Calculated properties

Within evGW@r2SCAN, ZnCdMg2O4 in P3m1 is found to have a computed E_gap of 2.92 eV. Within rev-vdW-DF2, TiSOCl6 in P-1 (ε_biax = -1% in the (001) plane) is found to have a computed E_gap of 2.28 eV. GeSn3S7Te in P3m1 was studied in r2SCAN+rVV10, where its computed E_gap equals 0.00 eV. rhombohedral elemental selenium in R-3 (at 1.5 gigapascals) was studied in HSE06+D3 (remark: doubtful: two programs disagree under rev-vdW-DF2), where its computed E_gap equals 2.09 eV. In the lab, Se (rhombohedral (Se6 rings), R-3) at ambient pressure shows a band gap of 1.9 eV. Within r2SCAN+D3(BJ)-ATM, C10H4Br4N2 in Cc is found to have a computed E_gap of 3.44 eV. KCs3I4 in Cmmm was studied in CAM-B3LYP, where its computed E_gap equals 7.56 eV. Within WC, CrTe2 (chromium ditelluride) in C2/m (ferromagnetic alignment) is found to have a computed E_gap of 0.00 eV. InAl7N2Sb6 in Pmm2 was studied in r²SCAN (remark: doubtful: it relaxed to a cell whose proportions differ from the given one's by over 8%), where its computed E_gap equals 0.00 eV. Within HSE06, RuZrSi4C6 in Pmm2 is found to have a computed E_gap of 0.00 eV. Zn2Rh4HfLi in P4/mmm was studied in PBEsol+DMFT, where its computed E_gap equals 0.00 eV. NiRu2Ti in P4/mmm was studied in BEEF-vdW, where its computed E_gap equals 0.00 eV. AlNi4W in F-43m was studied in HSE03, where its computed E_gap equals 0.00 eV.